Simulation summary

- triclinic Cs<sub>2</sub>K<sub>2</sub>AgAuSb<sub>2</sub> (P-1): PBEsol theoretical energy gap 0.9 eV
- In4GaAs2Sb3 (R3m): r²SCAN unit-cell edge length a 4.453 Å, c 54.57 Å, ρ<sub>calc</sub> 5.550 g/cm^3, mean nearest-neighbour (NN) spacing 2.686 Å
- orthorhombic Pb<sub>3</sub>SnSe<sub>4</sub> (Cmmm): HSE06 theoretical energy gap 0.3 eV
- monoclinic LiYBr<sub>4</sub> (C2/m): LDA (remark: doubtful) hole effective mass m<sub>h</sub>* harmonically averaged over directions 1.884 mₑ